r²SCAN predicts that Sc2BeB2C (P-6m2) has a ΔE_f of -0.72 eV atom⁻¹. r²SCAN gives TaV26N27 (P-6m2) a ΔE_f of -1.35 eV atom⁻¹. r²SCAN+U gives MgAs2O4 (P42/mbc) a ΔE_f of -1.91 eV atom⁻¹. r²SCAN+rVV10 predicts that ThOs2P2 (I4/mmm) has a ΔE_f of -0.81 eV atom⁻¹. r²SCAN predicts that cubic RbNbO3 has a ΔE_f of -2.68 eV atom⁻¹. r²SCAN gives cubic antiperovskite Ba3BiN a ΔE_f of -0.98 eV atom⁻¹. r²SCANh gives La8Ta7PO32 (P1) a ΔE_f of -3.44 eV atom⁻¹. r²SCAN gives Cs2Ni(CN)4 (I4/mcm) a ΔE_f of -0.20 eV atom⁻¹.